Compound & Symmetry & Case & Method & Remark & Result \\
\hline
Bi2 Cl2 Mg1 Mn1 S4 & C2/m & neutral interstitial hydrogen, 30-atom cell, from the pure elements & HSE06 & not the ground state & formation energy 1.88 eV \\
Ge1 Hg1 S1(112̄0) slab & P3m1 & 7.1 Å film & HSE06 & - & ionization potential 5.57 eV \\